compound & space group & theory & volume-normalized absorption cross section of a small nanosphere in water (400–700 nm) [μm²/μm³] & volume-normalized absorption cross section of a small nanosphere in water (700–1350 nm) [μm²/μm³] \\
\hline
SrTiIr & P4/nmm & DFT-r2SCAN & 18 & 5.8 \\
Ba$_2$AgIn$_2$ & C2/m & DFT-r2SCAN & 17 & 5.2 \\